4H-carborundum (P63mc), (C_i + N_i) complex, polytype 4H, total charge Q = +1, local symmetry Cs / PBEsol at r²SCAN's lattice / smallest bond length r(C–C) in the defect center: 1.351 Å / nitrogen–carbon bond distance in the defect center: 1.423 Å